SbS2 (R-3m) by linear response in PBEsol -> electron-phonon coupling λ 1.29
ZrSiS (P4/nmm) by linear response in r2SCAN -> electron-phonon coupling λ 0.11